Task: estimate the r2SCAN+rVV10 result for ZnCd4O5 (I4/m, no. 87).
Answer: net magnetic moment μ 0.00 μB/atom

Q: What does r2SCAN+rVV10 give for ZrTmNaSe4 (P2/c, no. 13) (remark: 4f moments left out)?
A: The net magnetic moment μ is 0.00 μB/atom.

Task: estimate the r2SCAN+rVV10 result for BiPt2Ba4 (I-42d, no. 122).
Answer: net magnetic moment μ 0.00 μB/atom

Task: estimate the r2SCAN result for Zn3Mn4N8 (P3m1) (remark: the magnetic order is undecided).
Answer: net magnetic moment μ 0.67 μB/atom

Task: estimate the r2SCAN+rVV10 result for YSF (P63/mmc).
Answer: net magnetic moment μ 0.00 μB/atom

Q: What does r2SCANh give for Zn2Cd3Mg7As8 (Pmm2, no. 25)?
A: The net magnetic moment μ is 0.00 μB/atom.

Task: estimate the r2SCAN result for Sc18Cs2S21 (P-62m, no. 189).
Answer: net magnetic moment μ 0.00 μB/atom

Q: What does r2SCAN give for Hf11Ge2N10 (R-3m)?
A: The net magnetic moment μ is 0.00 μB/atom.

Task: estimate the r2SCAN+rVV10 result for BaCu2O4 (P4/mnc).
Answer: net magnetic moment μ 0.00 μB/atom

Q: What does r2SCAN+rVV10 give for PaS2Br (Cmcm, no. 63)?
A: The net magnetic moment μ is 0.00 μB/atom.

Task: estimate the HSE06 result for Ir2PtIn2S2 (C2/m).
Answer: net magnetic moment μ 0.00 μB/atom

Task: estimate the r2SCAN+rVV10 result for FeGdSb17As5S36 (P1, no. 1) (remark: the magnetic order is undecided).
Answer: net magnetic moment μ 0.03 μB/atom

Task: estimate the r2SCAN result for Nb2Mo2MnBeAlSi (Fmmm).
Answer: net magnetic moment μ 0.00 μB/atom

Task: estimate the r2SCAN+rVV10 result for Ir2CaB2 (Fddd, no. 70).
Answer: net magnetic moment μ 0.00 μB/atom

Task: estimate the r2SCAN result for V3AuB5 (P-3m1).
Answer: net magnetic moment μ 0.00 μB/atom

Q: What does r2SCAN give for Al5Be10Au16Cu4Ir10 (I4/m, no. 87)?
A: The net magnetic moment μ is 0.00 μB/atom.

Task: estimate the r2SCAN+rVV10 result for Ac2O3 (actinium oxide) (P21/m, no. 11).
Answer: net magnetic moment μ 0.00 μB/atom

Task: estimate the r2SCAN result for Ta4C3Sb2 (P-3m1).
Answer: net magnetic moment μ 0.00 μB/atom

Task: estimate the r2SCAN result for NiCa2Si3 (Fddd, no. 70).
Answer: net magnetic moment μ 0.00 μB/atom

Q: What does r2SCAN give for AlCu4Pd4 (I4/mmm, no. 139)?
A: The net magnetic moment μ is 0.00 μB/atom.

Task: estimate the r2SCAN+rVV10 result for Au2Sr8Se7 (R-3m, no. 166).
Answer: net magnetic moment μ 0.00 μB/atom

Task: estimate the r2SCAN result for PtNi2Si6 (Immm, no. 71).
Answer: net magnetic moment μ 0.00 μB/atom

Q: What does r2SCAN+rVV10 give for TaBiLi2O6 (Pc, no. 7)?
A: The net magnetic moment μ is 0.00 μB/atom.

Q: What does r2SCAN give for ZnAgYF6 (P3, no. 143)?
A: The net magnetic moment μ is 0.00 μB/atom.

Task: estimate the r2SCAN result for Pt4Co2Cr (C2/m, no. 12).
Answer: net magnetic moment μ 0.26 μB/atom

Task: estimate the r2SCAN result for sillenite Bi12BO20.
Answer: net magnetic moment μ 0.03 μB/atom

Task: estimate the r2SCAN result for ZnSCl2 (P1, no. 1).
Answer: net magnetic moment μ 0.00 μB/atom

Q: What does r2SCAN give for V2U2CuCsO12 (Pc, no. 7)?
A: The net magnetic moment μ is 0.00 μB/atom.

Task: estimate the r2SCAN result for CdTa4C2 (P63/mmc, no. 194).
Answer: net magnetic moment μ 0.00 μB/atom

Q: What does r2SCAN give for OsRe2MoZr2 (Cmcm, no. 63)?
A: The net magnetic moment μ is 0.00 μB/atom.

Task: estimate the r2SCAN result for NbTa2N3 (P-6, no. 174).
Answer: net magnetic moment μ 0.00 μB/atom

Q: What does r2SCAN+rVV10 give for Mg3Bi4Te9 (C2/m, no. 12)?
A: The net magnetic moment μ is 0.00 μB/atom.